Simulation summary

a-In-Ga-O (cation ratio In:Ga = 1:2), O atom (bonded to 1 In and 2 Ga; to 3 Ga without the defect; 3.82 Å from the defect) at an O vacancy (charge +2; the missing O was bonded to 2 Ga; nearest metals Ga at 1.9 Å, Ga at 2.7 Å, Ga at 2.8 Å, In at 2.8 Å and Ga at 3.1 Å)
functional: DFT (r2SCAN)
remark: such values missed their lab check; a learned potential made the glass
¹⁷O quadrupolar coupling constant C_Q: 3.67 MHz
electric-field-gradient (EFG) asymmetry η: 0.82

amorphous Ga-Zn oxide (Ga:Zn = 1:5), Zn atom (bonded to 3 O; to 4 O without the defect; 2.73 Å from the defect) at an O vacancy holding one H (charge -1; as H on metal; the missing O was bonded to 1 Ga and 3 Zn; nearest metals Ga at 1.6 Å, Zn at 1.8 Å, Zn at 2.1 Å, Zn at 2.7 Å and Ga at 3.2 Å)
functional: HSE06 on r2SCAN geometries
remark: such values missed their lab check; a learned potential made the glass; metals trap two of the electrons, and in HSE06 such forms are almost never as stable as charge +1
⁶⁷Zn NQCC (C_Q): 58.9 MHz

hexagonal SiC (space group P63mc), C substituting for Si at the 30° Si-core basal Shockley partial, 4H polytype, Burgers vector 1/3⟨1-100⟩, line along ⟨11-20⟩, glide plane (0001), core structure: glide set, with its core atoms paired along the line, one defect per 12.3 Å of line
functional: DFT (r2SCAN)
dNN(C), bulk, q = 0: 1.67 angstrom
Löwdin partial charge of C in the bulk for the 0 charge state: 0.11 e
ΔV_rel (bulk, q = 0): -9.8 Å³

(CH3)2NNH2(ads) → CH3N(CH2)NH2(ads) + H(ads) on Ru(0001) at an O precoverage of 9.8 nm⁻², surface cell area 1.02 nm²
functional: optB88-vdW//rev-vdW-DF2
remark: the same calculation in rev-vdW-DF2 missed its lab check on clean surfaces' barriers; any barrier to entering the layer is left out
ETS relative to the gas-phase reactant: -0.91 eV

a-In-Ga-O (cation ratio In:Ga = 1:5), O atom (bonded to 1 In and 2 Ga; 3.12 Å from the defect) (the higher in coupling of 2 such) at interstitial H (charge -1; as a hydroxyl; nearest metals Ga at 2.4 Å, In at 2.6 Å, Ga at 2.7 Å, Ga at 2.9 Å and Ga at 2.9 Å)
functional: LAK on r2SCAN geometries
remark: such values missed their lab check; a learned potential made the glass; metals trap two of the electrons, and in HSE06 such forms are almost never as stable as charge +1
¹⁷O quadrupolar coupling constant C_Q: 5.42 MHz

amorphous SiO2 with 4.1 OH per nm², band of the O-H stretch of hydrogen-bonded OH bonded to Si (the higher in wavenumber of 2 such; 2 modes per cell) at the reacting site before the step O-H* + (O)2Hf(C5H5)(NMe2)* → (O)3Hf(C5H5)* + HNMe2 (earlier: HfCp(NMe2)3 binds at O-H and loses NMe2 as HNMe2, then the grafted group loses NMe2 as HNMe2 to another O-H), 1.5 nm² cell
functional: r2SCAN+rVV10
remark: not checked against measurements; one small patch, and a learned potential made the glass
IR band intensity per simulation cell (electric field along the surface normal): 25 km/mol

bare (100) face of TiN, C atom (in CH3In; bonded to 3 H and In) of the adsorbed product of the step InMe2* → InMe* + Me* (earlier: InMe3 dissociates at its bond to Me), adsorption density 0.86 nm⁻²
functional: RPBE ΔSCF on r2SCAN+rVV10 geometries
remark: not checked against measurements; the program warned about the relaxation's electronic state; the product may have lower forms
work-function-corrected C 1s BE shift (adsorbate-free surface Φ added) relative to C coordinated to 3 H and one In in trimethylindium (TMI) vapor: -2.79 eV

chlorinated α-Al2O3(0001), with 5.1 terminal Cl and 5.1 bridging OH per nm², reaction O-H* + WF6 → O-WF5* + HF (first ligand exchange), 1.37 nm² cell
functional: r2SCAN+rVV10
remark: not checked against measurements
energy of reaction ΔEr at the most favourable site studied (reactants and products both separated): 1.32 eV

monoclinic HfO2 (space group P21/c), copper-strontium pair (Cu_i–Sr_Hf), charge +2, spin 1/2, about C1 symmetry, nucleus: Cu with 4 O at 1.81 to 1.83 Å and 2 Hf at 2.58 to 2.59 Å, part of the defect, 3.7 Å from the atom with the most spin
functional: DD-PBE0 on HSE06 geometries
spin-up minus spin-down electron count in the atom's Voronoi cell: 0.000 electrons

H-terminated Si(100)-(2×1) (one H per dimer atom), one impact of a neutral 50 eV Ar atom, incidence 0° from the normal, target 0.1 Å from the centre of the widest open gap between the top atoms, straight path 1.91 Å from Si located 1.2 Å below the top and 0.15 Å from Si located 2.5 Å below the top, T_slab = 0 K
functional: r2SCAN molecular dynamics
remark: one trajectory, not a mean
projectile–H d_min over the whole run: 2.73 angstrom
projectile–Si d_min over the whole run: 1.38 angstrom
max. recoil energy (target Si atoms): 36.43 eV
max. recoil energy (target H atoms): 0.09 eV

acetic acid adsorbed on Ge(110), with one H on each top Ge atom, non-dissociative adsorption, θ = 0.74 nm⁻²
functional: HSE06-D3//r2SCAN+rVV10
remark: not checked against measurements
binding energy to the surface (negative if bound): -0.27 eV

bare (111)-oriented Ir, band of the antisymmetric Ir-C stretch of CH2 bonded to two Ir (one mode per cell) at the reacting site after the step Me* → CH2* + H* (earlier: Me is adsorbed alone), cell area 1.0 nm²
functional: r2SCAN+rVV10
remark: not checked against measurements; other bonds also changed, which the equation doesn't show; the product may have lower forms
IR band intensity per simulation cell (electric field along the surface normal): 0.0 km/mol

beta-Ga2O3, tin-beryllium pair (Sn_Ga–Be_Ga), charge +1, spin 1/2, on the Ga site with 4 O at a mean 1.84 Å and the Ga site with 6 O at a mean 2.00 Å, about Cs symmetry, nucleus: Ga with 6 O at 1.94 to 2.09 Å, 4.18 Å from the atom with the most spin, mean of 2 alike
functional: r2SCAN on HSE06 geometries
remark: the isotropic part lacks core polarization; in a test radical the isotropic part was over 25% off the all-electron value
Fermi contact term for ⁶⁹Ga: -6.16 MHz
axial hyperfine coupling constant b of ⁶⁹Ga (with A∥ = a + 2b): 0.20 MHz

zinc-blende GaP (space group F-43m), Cl on P's site, net spin 1 μB at charge +1 and 0 μB at charge 0
functional: DD-r2SCAN
remark: one charge is never the lowest (negative U)
ΔQ (+1/0): 12.50 amu^½ Å
maximum ionic displacement between the +1 and 0 charge states: 0.93 angstrom

low-density amorphous InGaZnO4 (5.53 g/cm³), O atom (bonded to 1 In, 1 Ga and 2 Zn; 3.31 Å from the defect) at an O vacancy holding two H (charge 0; as two H on metals; the missing O was bonded to 3 In and 1 Ga; nearest metals Ga at 1.9 Å, In at 2.3 Å, In at 2.4 Å, In at 2.8 Å and Zn at 3.3 Å)
functional: DFT (r2SCAN)
remark: such values missed their lab check; a learned potential made the glass; includes a lasting rearrangement of the glass
¹⁷O quadrupolar coupling constant C_Q: 3.57 MHz
electric-field-gradient (EFG) asymmetry η: 0.41

C diffusion along the coincidence interface of Ru(0001) with Si-terminated 3C-SiC(111), domain-matched at 4:3 surface unit cells, 30° twist, SiC carrying strains of 1.4% and 1.4%
functional: DFT (PBEsol)
remark: the same calculation in r2SCAN missed its lab check; an idealized interface
E_segr vs the solute in its ground-state site in bulk Ru (<0 = bound): -0.61 eV

zinc blende AlP (space group F-43m), interstitial potassium atom, μi = μi(pure element) for every species
functional: hybrid DFT (HSE06)
remark: a lower state may be missing; not checked against measurements
formation energy with the Fermi level at midgap: 3.46 eV
q minimizing the formation energy E_f(q) at EF = Eg/2 above the VBM: 1 e
defect formation energy of the +1 charge state for EF at the valence band edge: 2.32 eV

BBr* + * → B* + Br* on Mo(111), with * a surface site
functional: harmonic transition-state theory on r2SCAN+rVV10//rev-vdW-DF2
remark: the same calculation in rev-vdW-DF2 missed its lab check on barriers; no saddle, as the path falls straight to the products; a reactant or product has no intact minimum
log10 of the backward rate constant in site⁻¹ s⁻¹ at 300 °C and unit coverages: -38.3

B-Nb2O5 (space group C2/c), aluminum-on-niobium substitution
functional: r2SCAN with HSE06 band edges
remark: the host's gap is unsure; the carriers probably lie mostly on the host's atoms
(2-/0) charge transition level above the VBM: 1.21 eV
(2-/0) charge transition level below the CBM: 2.85 eV

Co interstitial in a-Nb2O5, charge +2, Fermi level at the gap centre, ⟨lowest-energy site⟩ averaged over the simulation cells
functional: DFT (r2SCAN)
remark: not checked against measurements; a learned potential made the glass
dissolution energy relative to bulk Co: -1.84 eV
E_sol vs. isolated Co atom: -6.46 eV

reaction Ni(Me-amd)2* → Ni(Me-amd)* + Me-amd* on Al/Ni-terminated NiAl(110) precovered with 1.8 CH3CH(CH2)CH3 per nm², 1.64 nm² cell, Me-amd: N,N'-dimethylacetamidinate
functional: harmonic transition-state theory on r2SCAN+rVV10//rev-vdW-DF2
remark: the same calculation in rev-vdW-DF2 missed its lab check on clean surfaces' barriers; may be too fast, as any rise to the separated fragments isn't counted
log10 k_fwd (s⁻¹) at 200 °C: 7.0
log10 k_fwd (s⁻¹) at 300 °C: 8.3
log10 k_fwd (s⁻¹) at 400 °C: 9.2
log10 γ (reaction probability per gas-phase collision with the surface, no blocking by the layer, 300 °C): 0.0

wz-AlN containing Mg and Hf at overall cation-site fractions of 25% and 25%, with the dopants filling consecutive (0001) cation layers in turn, Al24Mg12Hf12N48 supercell, zero stress
functional: DFT-LDA
low-frequency dielectric constant for E ⊥ c, clamped cell: 9.82
static k value along c at fixed strain: 10.94

2H-MoSe2, interstitial cobalt atom, best-case growth conditions for incorporation, μ_Co = 0 eV with the elemental standard state as zero
functional: r2SCAN+rVV10 with HSE06 band edges
remark: a lower state may be missing; not checked against measurements
defect formation energy of the +2 charge state for EF at the valence band edge: 1.08 eV
defect formation energy of the +1 charge state for EF at the valence band edge: 1.02 eV
defect formation energy of the 0 charge state for EF at the valence band edge: 1.78 eV
defect formation energy of the -1 charge state for EF at the valence band edge: 2.67 eV
formation energy with the Fermi level at midgap: 1.71 eV

gas-phase ion-pair formation e⁻ + LaCl3(PMe3) → LaCl3⁻ + PMe3⁺ + e⁻
functional: ωB97M-V//ωB97X-D3(BJ)
remark: not checked against measurements
0 K thermochemical threshold energy: 7.66 eV

isolated Mn adatom on graphene under 1.5% biaxial tensile strain
functional: rev-vdW-DF2
remark: the same calculation in r2SCAN+rVV10 missed its lab check on metal adatoms
energy of adsorption from the free atom (negative for stable adsorption): -0.296 eV

reaction [Cu(iPr-amd)]2(g) → 2 Cu(s) + 15/2 C(s) + 2 N2(g) + 17/2 CH4(g), iPr-amd: N,N'-diisopropylacetamidinate
functional: RPBE//rev-vdW-DF2
remark: this method missed its lab check, putting depositions too far uphill
electronic reaction energy ΔEr: -5.37 eV
reaction free energy ΔG(T = 200 °C, pi = 1 bar for each gas): -12.48 eV
reaction free energy ΔG(T = 300 °C, pi = 1 bar for each gas): -13.78 eV
reaction free energy ΔG(T = 400 °C, pi = 1 bar for each gas): -15.06 eV

Pt(111) (clean surface), ordered monolayer of the carboxylic acid C8H8O2 (R-COOH → RCOO* + ½ H2, R = benzyl), 1-molecule cell, 3.75 molecules/nm²
functional: optB88-vdW on rev-vdW-DF2 geometries
remark: this kind of calculation missed its lab check; such changes were mostly too negative; noisy by about 0.05 eV
work function shift ΔΦ on coating: -1.63 eV

wurtzite GaN (space group P63mc), Al on Ga's site next to a vacancy of Ga, net spin 2 μB at charge -1 and 1 μB at charge -2
functional: DD-r2SCAN
remark: such values missed their lab check
Franck–Condon shift dFC in charge state -1, from the geometry of charge state -2: 0.58 eV
S (q = -1, from the q = -2 geometry): 13
effective vibrational quantum ħΩ at charge -1 along the generalized coordinate Q between charge states -1 and -2: 38 meV
Franck–Condon shift dFC in charge state -2, from the geometry of charge state -1: 0.65 eV
S (q = -2, from the q = -1 geometry): 14
effective vibrational quantum ħΩ at charge -2 along the generalized coordinate Q between charge states -1 and -2: 41 meV

rhombohedral LaAlO3 (space group R-3c), strontium-strontium pair (Sr_La–Sr_La), most stable geometry for each charge state
functional: DFT (r2SCAN)
remark: rough, as the host's stress is far from linear; the pair may not be bound; not checked against measurements
relaxation volume for q = -2, EF at the VBM: 0.8 Å³
relaxation volume in charge state -2 with the Fermi level at the conduction band minimum: 2.7 Å³
formation energy shift per percent of tensile biaxial (001) strain, q = -2, at EF = EV: 17 meV/%
strain sensitivity of the defect formation energy under [100] uniaxial tensile stress, signed minimum over orientations (q = -2, Fermi level at VBM): -9 meV/%
max. dE_f/dε over orientations (uniaxial stress ∥ [100], tensile ε > 0, q = -2, EF = E_VBM): 14 meV/%

quartz-type GeO2, aluminum-on-germanium substitution, net magnetization 2 μB (q = +1), 1 μB (q = 0), metastable geometry for q = 0
functional: hybrid DFT (HSE06)
remark: such values missed their lab check
Franck–Condon shift dFC in charge state +1, from the geometry of charge state 0: 0.82 eV
S (q = +1, from the q = 0 geometry): 22
effective vibrational quantum ħΩ at charge +1 along the generalized coordinate Q between charge states +1 and 0: 28 meV
Franck–Condon shift dFC in charge state 0, from the geometry of charge state +1: 1.28 eV
S (q = 0, from the q = +1 geometry): 29
effective vibrational quantum ħΩ at charge 0 along the generalized coordinate Q between charge states +1 and 0: 38 meV

wet-chemical oxidation by H2O2 with added F⁻ of the Si-C bond of Si(OH)2F-CH2SiH3, a molecular cluster representing SiC or SiCO, in water, multi-step oxidation pathway, 3 extra explicit waters, 1 mol L⁻¹ pre-associated etchant
functional: PBE0-D3(BJ)/SMD//B3LYP-D4
remark: this method missed its lab check; the change with temperature is unreliable
log10 of the Eyring rate constant per bond (s⁻¹) at 80 °C and 1 M preassociated etchant: -7.3

Al(CH3)2Cp adsorbed on Al/Ru-terminated RuAl(110)
functional: optB88-vdW//rev-vdW-DF2
remark: the same calculation in rev-vdW-DF2 missed its lab check on binding energies; an adsorbate's ring lies on the surface, and has nearly left its metal; some starts fell apart, so it may be short-lived
harmonic free energy of adsorption at 10 Pa and 200 °C: -1.27 eV
harmonic free energy of adsorption at 10 Pa and 300 °C: -0.93 eV
harmonic free energy of adsorption at 10 Pa and 400 °C: -0.60 eV